First-principles data

## LiCuGa2Se3S in P1
rMS-RPBEl results
remark: doubtful: it includes the strain energy of another functional's geometry
excess enthalpy over a mechanical mixture of I4̄ LiCuGa₂Se₄ and I4̄ LiCuGa₂S₄: 3.741 meV atom⁻¹